According to r2SCAN, intermetallic Zr2ReRh [Pm-3m] has a density-of-states ratio g(EF)/⟨g(E)⟩ (average taken on the emptier side) of 0.46 and an average density of states on the emptier side of 0.69 per eV per atom. According to r2SCAN, intermetallic LaRh [Cmcm] has a density-of-states ratio g(EF)/⟨g(E)⟩ (average taken on the emptier side) of 0.56 and an average density of states on the emptier side of 0.61 per eV per atom. According to r2SCAN, BaCu4As2 [R-3m] has a density-of-states ratio g(EF)/⟨g(E)⟩ (average taken on the emptier side) of 1.14 and an average density of states on the emptier side of 0.19 per eV per atom. At the r2SCAN level, intermetallic Ta2MoOs [Fm-3m] shows a density-of-states ratio g(EF)/⟨g(E)⟩ (average taken on the emptier side) of 0.43 and an average density of states on the emptier side of 0.58 per eV per atom. At the r2SCAN level, TaTe4 [P4/mcc] shows a density-of-states ratio g(EF)/⟨g(E)⟩ (average taken on the emptier side) of 0.77 and an average density of states on the emptier side of 0.36 per eV per atom. According to r2SCAN, CoOsAs4 (cobalt osmium arsenide) [C2/m] has a density-of-states ratio g(EF)/⟨g(E)⟩ (average taken on the emptier side) of 0.17 and an average density of states on the emptier side of 0.33 per eV per atom. According to r2SCAN, La2Pd2BiSb [P3m1] has a density-of-states ratio g(EF)/⟨g(E)⟩ (average taken on the emptier side) of 0.20 and an average density of states on the emptier side of 0.42 per eV per atom. According to r2SCAN, intermetallic ScMoReOs [F-43m] has a density-of-states ratio g(EF)/⟨g(E)⟩ (average taken on the emptier side) of 0.36 and an average density of states on the emptier side of 0.60 per eV per atom. At the r2SCAN level, intermetallic MoRu3Ga2 [P-3m1] shows a density-of-states ratio g(EF)/⟨g(E)⟩ (average taken on the emptier side) of 0.28 and an average density of states on the emptier side of 0.71 per eV per atom.